Compound & Space group & Case & Theory & Remark & Principal component of A(¹⁷O) with the smallest absolute value [MHz] & Intermediate-magnitude principal value of the ¹⁷O hyperfine tensor [MHz] & ¹⁷O HFC principal value A$_{ii}$ (greatest in magnitude) [MHz] & Core contribution to the ¹⁷O Fermi contact term [MHz] \\
\hline
alpha-quartz SiO2 & P3221 & C on O's site next to interstitial Cu, charge +1, spin 1, about C1 symmetry, nucleus: O with 2 Si at 1.65 to 1.66 Å and 1 Cu at 2.11 Å, 3.56 Å from the atom with the most spin & HSE06 & the ground state is unsure & -2.65 & -3.12 & -7.04 & 0.94 \\
monoclinic hafnium oxide & P2$_{1}$/c & Cr-for-Hf substitution, charge -1, spin 3/2, about C1 symmetry, nucleus: O with 1 Cr at 1.94 Å and 2 Hf at 2.04 to 2.05 Å, 1.94 Å from the atom with the most spin & HSE06 & - & -0.27 & 1.25 & 6.71 & -0.48 \\
alpha-Al2O3 & R-3c & Ge on Al's site next to interstitial H, charge +1, spin 1/2, about C1 symmetry, nucleus: O with 1 H at 0.99 Å and 3 Al at 1.90 to 2.08 Å, 2.45 Å from the atom with the most spin & HSE06 & this charge is never the stable one & -82.0 & -82.4 & -91.6 & 0.54 \\